Computed values

Within r²SCAN, orthorhombic In2Ir in Fddd is found to have a volume of 20 Å³ per atom.
DyHoCF2 in P3m1 was studied in r²SCAN, where its volume equals 14 Å³ per atom.
monoclinic Br2Cl4RuTl2 in C2/m was studied in r2SCAN+rVV10, where its volume equals 27 Å³ per atom.
monoclinic Ag2Au8Rh in C2/m was studied in r²SCAN, where its volume equals 17 Å³ per atom.